Q: What does r2SCAN+rVV10 give for NaRb₂SbSe₂S₂ in Fmm2, #42?
A: The theoretical density is 3.75 g/cm³, the E_compound − E_competing phases is 6 meV/atom and the E_coh is 3.15 eV atom⁻¹.